TiSi2 (space group No. 63), C_i center, another low-energy site, C coordinated by 3 Si and 2 Ti, 1.77 Å from the closest ideal Ti lattice site
functional: r²SCAN+rVV10 on rescaled r²SCAN geometries
remark: not checked against measurements
ZPE-uncorrected site energy measured from the r2SCAN-preferred carbon site (coordination of 3 Si and 2 Ti): 0.15 eV

amorphous-phase Ga2O3, Ga atom (bonded to 5 O at 1.83 to 2.29 Å), defect-free, melt-quenched sample 7
functional: r²SCAN with semicore states
remark: such values missed their lab check; a learned potential made the glass
⁷¹Ga NMR quadrupolar coupling parameter C_Q: 19.8 MHz

cubic Y2O3 (space group Ia-3), Zn on Y's site, on the Y site with 6 O neighbours at a mean 2.28 Å, net spin 0 μB at charge -1 and 1 μB at charge -2
functional: DD-r²SCAN
remark: it has rearranged away from the named sites; one charge is never the lowest (negative U); the host also self-traps holes; such values missed their lab check
vertical photoluminescence energy for hole capture at charge -2: 4.48 eV

alpha-quartz SiO2, v_Si–S_O complex, charge +1, spin 1/2, about C1 symmetry, nucleus: S with 2 O at 1.57 to 1.59 Å, part of the defect and with the most spin
functional: HSE06
remark: this charge is never the stable one; the isotropic part lacks core polarization
³³S principal hyperfine coupling constant of smallest magnitude: 31.1 MHz
intermediate-magnitude principal value of the ³³S hyperfine tensor: 40.1 MHz
largest-magnitude principal component of A(³³S): 240 MHz

amorphous In-Ga-Zn oxide (In:Ga:Zn = 2:1:3), 11 non-hydroxyl O atoms (those within 4 Å of the defect) at interstitial H (charge -1; as a hydroxyl; nearest metals Zn at 2.5 Å, Zn at 2.6 Å, In at 2.8 Å, Ga at 3.0 Å and In at 3.2 Å)
functional: r2SCAN
remark: not checked against measurements; a learned potential made the glass; it may ionize in a larger cell; metals trap two of the electrons, and in HSE06 such forms are almost never as stable as charge +1; includes a lasting rearrangement of the glass; without the cell's charged background, about 0.2 eV higher per unit of positive charge
average defect-induced change in the initial-state O 1s binding energy of the same atoms: 0.08 eV

MoOCl4* on Si-terminated tetragonal MoSi2(112) with Cl* preadsorbed at 6.5 nm⁻², surface cell area 1.24 nm²
functional: r²SCAN+rVV10//rev-vdW-DF2
remark: the same calculation in rev-vdW-DF2 missed its lab check on clean surfaces; the surface itself rearranges; the layer rearranges into a higher form than its reference, and a lower one may exist; an adsorbed state may be short-lived; it may split as it lands; may include a further rebuilding of the surface; it binds differently on the clean surface
ΔΔE_ads vs. clean surface (positive = weaker binding): 1.77 eV

4H-SiC (space group No. 186), vanadium atom occupying a Si lattice site paired with a P atom occupying a Si lattice site, 4H polytype, charge +1, C1 symmetry, local vibrational mode: the only one, mostly of atoms other than the defect's P, in a phonon gap
functional: r2SCAN
remark: its lab check passed, but had no case like this
harmonic vibrational wavenumber: 683 cm^-1
harmonic frequency with ¹³C replacing one ¹²C atom 1.79 Å from the defect's P: 668 cm^-1

h-BN (space group P63/mmc), Mg on B's site, at the measured lattice, charge +1, spin 1, about C3v symmetry, nucleus: N with 2 B at 1.43 Å and 1 Mg at 1.99 Å, with the most spin, mean of 3 alike
functional: DD-PBE0 on HSE06 geometries
isotropic part of the nitrogen-14 hyperfine tensor: 24.2 MHz
dipolar hyperfine coupling T of ¹⁴N (A∥ = A_iso + 2T): 14.2 MHz
¹⁴N nuclear quadrupole coupling constant: 2.95 MHz
atomic spin population (Voronoi partitioning): 0.547 electrons

monoclinic ZrO2 (space group P21/c), Ru on Zr's site, charge +2, spin 1, about C1 symmetry, nucleus: O with 1 Ru at 2.01 Å and 3 Zr at 2.21 to 2.34 Å, 2.01 Å from the atom with the most spin
functional: PBEsol on HSE06 geometries
remark: the ground state is unsure
¹⁷O hyperfine coupling (A_xx + A_yy + A_zz)/3: -1.78 MHz
¹⁷O dipolar hyperfine coupling T (A∥ = a_iso + 2T): 3.77 MHz
¹⁷O nuclear quadrupole coupling e²Qq/h: -5.79 MHz
atomic spin population (Voronoi partitioning): 0.071 electrons

the aqueous cleavage of the Ga-As bond of Ga(OH)2(H2O)-AsH2 (a cluster model of GaAs) by HF, 6 further explicit waters, etchant at 1 mol/L, a path on which the metal first binds the new group
functional: r²SCAN-D4/SMD//B3LYP-D4
remark: this method missed its lab check; the metal has fewer neighbors than in many solids, so may react far more easily than its film; the metal may hold too few waters; ωB97M-V's barriers on metals are below measured ones
Δ‡G at 25 °C (greatest increase from the reactants or any preceding local minimum): 65.8 kJ/mol
log₁₀(k_TST/s⁻¹) per bond (25 °C, [etchant] = 1 M): 1.3

bare (110)-oriented Mo, band of the bend of CH bonded to two C and two Mo (the 7th highest in wavenumber of 7 such; 3 modes per cell) at the reacting site before the step C5H5* → C5H4* + H* (earlier: Cp is adsorbed alone), cell area 1.1 nm²
functional: PBEsol
remark: such values missed their lab check in r2SCAN+rVV10
harmonic band position averaged over modes with intensities as weights: 745 cm^-1

gaseous MnBr3, name: manganese tribromide
functional: binary-encounter-Bethe (BEB) theory on Hartree-Fock orbitals with an ωB97M-V threshold
remark: not checked against measurements; its ionization threshold is unsure
⟨σ_ion v⟩ for Maxwellian electrons at kT_e = 2 eV: 3.4e-16 m³/s
⟨σ_ion v⟩ for Maxwellian electrons at kT_e = 3 eV: 3.1e-15 m³/s

Ge dangling bond back-bonded to three Ge atoms near the SiO2/Ge(001) interface, 0.7 Å into the Ge from interface 1, E_F at the Ge VBM (p-type limit), against H2 molecules
functional: HSE06
remark: one site in one model; not checked against measurements
formation energy of the charge state +1 defect from the hydrogen-passivated site: 1.26 eV
formation energy of the charge state 0 defect from the hydrogen-passivated site: 0.83 eV
formation energy of the charge state -1 defect from the hydrogen-passivated site: 0.79 eV

extra O atom at an interstitial site near the amorphous ZrO2/amorphous Al2O3 interface, 1.2 Å into amorphous Al2O3 from interface 2, bonded to 1 Al + 1 O + 1 Zr at charge 0 and to 2 Al + 1 Zr at charge -2
functional: HSE06
remark: one site in one model; a metastable level; this method missed its lab check; includes rebonding
configuration-coordinate difference ΔQ between the 0 and -1 charge states: 8.8 amu^½ Å

amorphous InGaZnO4 capped with amorphous SiO2, Si atom (bonded to 4 O at 1.57 to 1.77 Å; 2.8 Å from the defect's centre; 4.6 Å into the amorphous SiO2 from the interface) at an O vacancy (charge +2; 3.2 Å into the amorphous SiO2 from the interface) in a stack
functional: r²SCAN ΔSCF on HSE06 geometries
remark: atoms' shifts narrowly missed their lab check; one small model of the interface; includes a wider rearrangement of the stack; atoms move off their sites; the frozen core made Si's shifts 12% too large in test molecules; not converged with the cell's size
core-level shift (CLS) of Si 2p from its mean binding energy inside the pristine (defect-free) amorphous SiO2: 1.93 eV

sapphire (Al2O3), Li_Al center, charge -1, spin 1/2, about C1 symmetry, nucleus: O with 3 Al at 1.79 to 1.90 Å and 1 Li at 1.90 Å, 2.95 Å from the atom with the most spin
functional: HSE06
¹⁷O hyperfine coupling (A_xx + A_yy + A_zz)/3: -2.52 MHz
¹⁷O dipolar hyperfine coupling T (A∥ = a_iso + 2T): -3.67 MHz
¹⁷O nuclear quadrupole coupling e²Qq/h: 2.88 MHz
asymmetry parameter η: 0.36
atomic spin population (Voronoi partitioning): 0.019 electrons
atomic s spin population ρ_s (PAW sphere): 0.001 electrons

initially bare tetragonal SrTiO3(001), SrO-ended, after replacing 14.9 O per nm² by S, 1.21 nm² surface cell
functional: r²SCAN+rVV10
remark: a rebuilt layer, which a real surface needn't reach; from a provisional projection; the slab may be too thin
⟨ICOHP⟩ of intact Ti–O back bonds before modification (lifted surface Ti bearing 5 added S): -4.52 eV
mean ICOHP after surface treatment for the intact titanium–oxygen back bonds of a lifted surface Ti attached to 5 added S: -5.77 eV

NbCl5 on clean monoclinic HfO2(-111), associative (non-dissociative) adsorption at 0.76 nm⁻²
functional: r²SCAN+rVV10
remark: at best metastable, as a reacted form is lower in r2SCAN+rVV10
surface deformation energy: 1.75 eV
E(adsorbate in adsorbed geometry) − E(relaxed free adsorbate): 1.74 eV
interaction energy of adsorbate and substrate frozen in their adsorbed geometries: -6.91 eV
non-local van der Waals contribution to the adsorption energy: -0.69 eV
zero-point energy change upon adsorption (ΔZPE): 0.03 eV
highest adsorbate harmonic frequency: 397 cm^-1

bilayer of GaSe-type Ga2SSe (Se-Ga-Ga-S from the bottom) on GaSe in AbbA CaaC stacking, registry given bottom first, anions in caps, strained to a shared lattice constant a
functional: LDA
remark: not checked against measurements
ΔE vs. AbbA BccB stacking: -0.51 meV per unit cell
d_int (distance between the layers' facing atomic planes): 3.122 Å
electrostatic potential of the top vacuum region relative to the bottom one: -193.0 mV
rigid-layer shear mode frequency: 14.3 cm^-1
interlayer breathing mode of rigid layers: 25.7 cm^-1

non-crystalline In-Ga oxide of metal composition In:Ga = 1:2, O atom (bonded to 3 Ga at 1.87 to 1.93 Å), defect-free, melt-quenched sample 4
functional: r²SCAN with semicore states
remark: such values missed their lab check; a learned potential made the glass
nuclear quadrupole coupling constant C_Q of ¹⁷O: 4.99 MHz

SiHCl3(ads) → SiHCl2(ads) + Cl(ads) on Si-terminated NiSi2(111), CH2CHCH2-precovered at 5.2 nm⁻², surface cell area 1.15 nm²
functional: harmonic transition-state theory on r²SCAN+rVV10//rev-vdW-DF2
remark: the same calculation in rev-vdW-DF2 missed its lab check on clean surfaces' barriers; the layer has a lower arrangement that the search missed; the surface itself rearranges; the search may have missed a lower arrangement of the layer; the barrier may be too low, as DFT didn't follow the whole path
log10(s_r) at 300 °C, with s_r the reactive sticking coefficient without blocking by the layer: -20.5

amorphous GeS2, reaction S-S + HBr → S-Br + H-S of one molecule with one S-S bond, at one 2.06 Å bond picked as typical, with the attacked S bonded to 1 S and 1 Ge, and the leaving S to 1 S and 1 Ge at an angle of 94° to the bond, in the product
functional: r²SCAN+rVV10
remark: a learned potential made the glass
S···S separation between the attacked centre and the departing atom: 2.85 Å
d(S–Br) between the attacked atom and the Br from the molecule: 2.25 Å
d(Br_molecule–H_transferred): 5.27 Å
internuclear distance r from the migrating H to the leaving-group S: 1.35 Å

interstitial H in amorphous In-Ti oxide (In:Ti = 5:1), mean over sites, Fermi level at the conduction band minimum, against ½H2
functional: DD-PBE0
remark: a learned potential made the glass; not checked against measurements; single trapped electrons weren't searched, and may be lower in hybrids
energy of formation for charge state +1: -0.44 eV
formation energy of the defect with charge -1 (non-hydride configurations excluded at charge -1): 0.81 eV

the reaction SiH2I2* → SiH2I* + I* on Si-terminated IrSi(011) (axes b < a < c) precovered with 2.5 CH2CHCH2 per nm², 1.57 nm² cell
functional: harmonic transition-state theory on optB88-vdW//rev-vdW-DF2
remark: the same calculation in rev-vdW-DF2 missed its lab check on clean surfaces' barriers; any barrier to entering the layer is left out; the saddle is mainly another motion than the bond's breaking
log10(s_r) at 300 °C, with s_r the reactive sticking coefficient without blocking by the layer: -6.0